[r²SCAN] TlGa15Mo8O48 in Fmm2: volume = 10.5 Å³/atom
[r²SCAN+rVV10] SnCu₂BaS₄ in P3₁21: density = 4.66 g/cm³, energy above competing phases = -9 meV/atom, cohesive energy = 4.26 eV/atom; vs measured: SnCu2BaS4 (trigonal, P31): density 4.582 g/cm³ (calculated from X-ray cell)
[the study of a defect (r²SCAN+rVV10, against HSE06's band edges)] GaAlSb2 in P-4m2, interstitial F: defect's formation energy in mid-gap, under the growth that favours it = 1.58 eV, interstitial's formation energy in mid-gap, from its element = -3.47 eV
[r²SCANh] PbCe₂C₂ in C2/c: volume = 22.7 Å³/atom
[r²SCAN] Rh5PbSb3 in Cmcm: density = 10.03 g/cm³, energy above competing phases = 130 meV/atom, cohesive energy = 4.47 eV/atom, states at Fermi level = 0.60 per eV per atom
[DD-RSH-CAM with spin-orbit coupling] CaGe₃S₄ in Pm: calculated excess of the least direct gap over the band gap by DD-RSH-CAM = 0.03 eV
[r²SCAN+rVV10] InAg₄Mg₃ in R3̄m: volume = 18.1 Å³/atom
[HSE] Li2CeN2 in P-3m1: net moment = 0.00 μB/atom